{"formula": "Si–H bond cleavage in SiF3-H by NH2O⁻ in aqueous solution", "case": "3 further explicit waters, etchant at 1 mol/L, associative path", "xc": "ωB97M-V/C-PCM//B3LYP-D4", "remark": "this method missed its lab check; no saddle was found, so a constrained structure stands in for it", "Gibbs energy of the first transition state relative to the separated reactants (Si-O forms, 25 °C) [kJ/mol]": 39.9}
{"formula": "cobalt", "sg": "Fm-3m, No. 225", "case": "[011] step on the (100) surface, unreconstructed, one layer high, from the vicinal (3 -1 1) surface with terraces 3.7 Å wide", "xc": "r²SCAN+rVV10 on rescaled PBEsol geometries", "remark": "such dipoles came out smaller than the few measured ones", "step dipole moment per period (positive if it lowers the work function) [D]": -0.028}